When Ca11Mn2N10 [Cm] is calculated with HSE06, the high-frequency dielectric constant is 5.08, the refractive index is 2.25, the n_max − n_min is 0.232, the optical reflectivity at photon energies below Eg is 0.149 and the αe is 55.6 Å³ per formula unit. We ran HSE06 on NaFe(SO4)2 [C2/m] and found that its high-frequency dielectric constant is 2.84, its refractive index is 1.69, its n_max − n_min is 0.118, its optical reflectivity at photon energies below Eg is 0.065 and its αe is 13.4 Å³ per formula unit. We ran HSE06 on MgCrN2 [P63/mmc] and found that its high-frequency dielectric constant is 16.6, its refractive index is 4.07, its n_max − n_min is 1.980, its optical reflectivity at photon energies below Eg is 0.367 and its αe is 6.94 Å³ per formula unit. We ran r2SCAN on K2MoO4 [C2/m] and found that its high-frequency dielectric constant is 2.60, its lattice contribution to the permittivity ε_latt is 4.60, its refractive index is 1.61, its n_max − n_min is 0.010, its optical reflectivity at photon energies below Eg is 0.055 and its αe is 10.5 Å³ per formula unit.